Simulation summary

Calculations on heavily lead-doped 3C-SiC (F-43m) with 1.56% carbon-site substitution (7.6×10²⁰ cm⁻³) (periodically repeated neutral dopants, lattice constants fixed at the undoped r2SCAN values, no SOC) with r2SCAN (remark: not checked against measurements) yield a shift on doping of the lowest level into which the conduction band edge splits of -0.226 eV, a spectral weight of the lowest level into which the conduction band edge splits of 32 %, a shift on doping of the second-lowest level into which the conduction band edge splits of 0.067 eV and a spectral weight of the second-lowest level into which the conduction band edge splits of 65 %. Calculations on cubic SrTiO3 (Pm-3m) with Ce/(Ce+Ti) = 6.25% (1.0×10²¹ cm⁻³) (periodically repeated neutral dopants, lattice constants fixed at the undoped r2SCAN values, no SOC) with HSE06 on r²SCAN geometries (remark: not checked against measurements; forms that distort the whole host were lower) yield a shift on doping of the lowest level into which the conduction band edge splits of 0.067 eV, a spectral weight of the lowest level into which the conduction band edge splits of 80 %, a shift on doping of the second-lowest level into which the conduction band edge splits of 0.387 eV and a spectral weight of the second-lowest level into which the conduction band edge splits of 17 %. Calculations on Cd-doped 3C-SiC (F-43m) with 3.12% of the C sites substituted (1.5×10²¹ cm⁻³) (periodically repeated neutral dopants, lattice constants fixed at the undoped r2SCAN values, no SOC) with TASK on r²SCAN geometries (remark: not checked against measurements; its carriers are neither clearly free nor bound; the conduction band edge is ill-defined) yield a shift on doping of the lowest level into which the conduction band edge splits (minority spin) of -0.218 eV, a spectral weight of the lowest level into which the conduction band edge splits (minority spin) of 27 %, a shift on doping of the second-lowest level into which the conduction band edge splits (minority spin) of 0.263 eV and a spectral weight of the second-lowest level into which the conduction band edge splits (minority spin) of 63 %. With TASK on r²SCAN+rVV10 geometries, we obtain for 2H-stacked WS2 (P63/mmc) in which osmium substitutes for 4.17% of the tungsten atoms (impurity density 7.7×10²⁰ cm⁻³) (3D bulk layered phase, charge-neutral ordered dopants, undoped r2SCAN+rVV10 cell, mm2 dopant site, no spin-orbit) (remark: not checked against measurements) a shift on doping of the lowest level into which the conduction band edge splits of -0.320 eV, a spectral weight of the lowest level into which the conduction band edge splits of 11 %, a shift on doping of the second-lowest level into which the conduction band edge splits of -0.225 eV, a spectral weight of the second-lowest level into which the conduction band edge splits of 8 %, a shift on doping of the third-lowest level into which the conduction band edge splits of -0.037 eV and a spectral weight of the third-lowest level into which the conduction band edge splits of 40 %. With r2SCAN, we obtain for Be-doped 3C-SiC (F-43m) with 3.12% of the Si sites substituted (1.5×10²¹ cm⁻³) (neutral dopants in a periodic supercell, lattice constants fixed at the undoped r2SCAN values, 3m site symmetry, without SOC) (remark: not checked against measurements; another form is close in energy, and other methods may prefer it; its carriers are neither clearly free nor bound) a shift on doping of the lowest level into which the conduction band edge splits (minority spin) of 0.096 eV, a spectral weight of the lowest level into which the conduction band edge splits (minority spin) of 33 %, a shift on doping of the second-lowest level into which the conduction band edge splits (minority spin) of 0.179 eV and a spectral weight of the second-lowest level into which the conduction band edge splits (minority spin) of 66 %. Calculations on Al-doped GaSb (F-43m, 5.5×10²⁰ cm⁻³, 3.12% of Ga sites substituted) (non-SOC calculation, ordered array of charge-neutral dopants, undoped r2SCAN+rVV10 cell parameters) with LAK on r²SCAN geometries (remark: not checked against measurements) yield a shift on doping of the lowest level into which the conduction band edge splits of 0.021 eV, a spectral weight of the lowest level into which the conduction band edge splits of 91 %, a shift on doping of the second-lowest level into which the conduction band edge splits of 0.213 eV and a spectral weight of the second-lowest level into which the conduction band edge splits of 7 %. Calculations on Ge-doped GaSb (F-43m, 5.5×10²⁰ cm⁻³, 3.12% of Ga sites substituted) (non-SOC calculation, ordered array of charge-neutral dopants, undoped r2SCAN+rVV10 cell parameters) with r2SCAN (remark: not checked against measurements) yield a shift on doping of the lowest level into which the conduction band edge splits of -0.278 eV, a spectral weight of the lowest level into which the conduction band edge splits of 43 %, a shift on doping of the second-lowest level into which the conduction band edge splits of 0.048 eV and a spectral weight of the second-lowest level into which the conduction band edge splits of 54 %. With r2SCAN, we obtain for Be-doped 3C-SiC (F-43m) with 3.12% of the C sites substituted (1.5×10²¹ cm⁻³) (neutral dopants in a periodic supercell, lattice constants fixed at the undoped r2SCAN values, -42m site symmetry, without SOC) (remark: not checked against measurements; another form is close in energy, and other methods may prefer it) a shift on doping of the lowest level into which the conduction band edge splits (minority spin) of 0.080 eV, a spectral weight of the lowest level into which the conduction band edge splits (minority spin) of 33 %, a shift on doping of the second-lowest level into which the conduction band edge splits (minority spin) of 0.153 eV and a spectral weight of the second-lowest level into which the conduction band edge splits (minority spin) of 63 %. Calculations on cubic BN (F-43m) with Se on 6.25% of the N sites (5.3×10²¹ cm⁻³) (periodic array of neutral dopants, at the undoped r2SCAN lattice, no spin-orbit coupling) with HSE06 on r²SCAN geometries (remark: not checked against measurements) yield a shift on doping of the lowest level into which the conduction band edge splits of -1.167 eV, a spectral weight of the lowest level into which the conduction band edge splits of 31 %, a shift on doping of the second-lowest level into which the conduction band edge splits of -0.251 eV and a spectral weight of the second-lowest level into which the conduction band edge splits of 66 %. Calculations on SiC (polytype 4H, P63mc) with 3.8×10²⁰ cm⁻³ of Al impurities at 0.781% occupancy of the C sublattice (ordered array of neutral impurities on quasi-cubic (k) sites, 4 nearest-neighbor Si, pure host's r2SCAN lattice, local symmetry 3m, spin-orbit coupling neglected) with TASK on r²SCAN geometries (remark: not checked against measurements; another form is close in energy, and other methods may prefer it) yield a shift on doping of the lowest level into which the conduction band edge splits (minority spin) of 0.001 eV, a spectral weight of the lowest level into which the conduction band edge splits (minority spin) of 64 %, a shift on doping of the second-lowest level into which the conduction band edge splits (minority spin) of 0.045 eV and a spectral weight of the second-lowest level into which the conduction band edge splits (minority spin) of 30 %. Calculations on GaSb (F-43m) with Ge on 6.25% of the Ga sites (1.1×10²¹ cm⁻³) (periodic array of neutral dopants, at the undoped r2SCAN+rVV10 lattice, no spin-orbit coupling) with LAK on r²SCAN geometries (remark: not checked against measurements) yield a shift on doping of the lowest level into which the conduction band edge splits of -0.302 eV, a spectral weight of the lowest level into which the conduction band edge splits of 77 %, a shift on doping of the second-lowest level into which the conduction band edge splits of 0.266 eV and a spectral weight of the second-lowest level into which the conduction band edge splits of 19 %. With r2SCAN, we obtain for F-43m ZnSe with [In_Zn] = 1.4×10²¹ cm⁻³ (6.25% of Zn sites) (periodically repeated neutral dopants, lattice constants fixed at the undoped r2SCAN values, no SOC) (remark: not checked against measurements; its carriers are neither clearly free nor bound) a shift on doping of the lowest level into which the conduction band edge splits (majority spin) of -0.298 eV, a spectral weight of the lowest level into which the conduction band edge splits (majority spin) of 86 %, a shift on doping of the second-lowest level into which the conduction band edge splits (majority spin) of 0.854 eV and a spectral weight of the second-lowest level into which the conduction band edge splits (majority spin) of 13 %. Calculations on zirconium-doped cubic SrTiO3 (space group Pm-3m), 3.7% Ti-site substitution, 6.2×10²⁰ cm⁻³ (periodically repeated neutral dopants, lattice constants fixed at the undoped r2SCAN values, no SOC) with TASK on r²SCAN geometries (remark: not checked against measurements; forms that distort the whole host were lower) yield a shift on doping of the lowest level into which the conduction band edge splits of 0.022 eV, a spectral weight of the lowest level into which the conduction band edge splits of 88 %, a shift on doping of the second-lowest level into which the conduction band edge splits of 0.221 eV and a spectral weight of the second-lowest level into which the conduction band edge splits of 11 %. With LAK on r²SCAN+rVV10 geometries, we obtain for 2H-stacked MoS2 (P63/mmc) in which titanium substitutes for 2% of the molybdenum atoms (impurity density 3.7×10²⁰ cm⁻³) (neutral dopants periodically arranged in the layered bulk, cell fixed to the undoped r2SCAN+rVV10 one, spin-orbit interaction omitted) (remark: not checked against measurements; its carriers just fill a band of the ordered array, and might be free in a random alloy) a shift on doping of the lowest level into which the conduction band edge splits of 0.024 eV, a spectral weight of the lowest level into which the conduction band edge splits of 89 %, a shift on doping of the second-lowest level into which the conduction band edge splits of 0.070 eV and a spectral weight of the second-lowest level into which the conduction band edge splits of 8 %. Calculations on Mg-doped 3C-SiC (F-43m) with 3.12% of the C sites substituted (1.5×10²¹ cm⁻³) (neutral dopants in a periodic supercell, lattice constants fixed at the undoped r2SCAN values, 3m site symmetry, without SOC) with HSE06 on r²SCAN geometries (remark: not checked against measurements; another form is close in energy, and other methods may prefer it) yield a shift on doping of the lowest level into which the conduction band edge splits of -0.594 eV, a spectral weight of the lowest level into which the conduction band edge splits of 9 %, a shift on doping of the second-lowest level into which the conduction band edge splits of -0.020 eV, a spectral weight of the second-lowest level into which the conduction band edge splits of 56 %, a shift on doping of the third-lowest level into which the conduction band edge splits of 0.072 eV and a spectral weight of the third-lowest level into which the conduction band edge splits of 31 %.